| Formula | Symmetry | Case | Functional | Conduction band minimum below the vacuum level [eV] |
|---|---|---|---|---|
| (100) NbGaO4 surface | I-4m2, no. 119 | thickness t = 7.6 Å | DFT-PBE | 4.18 |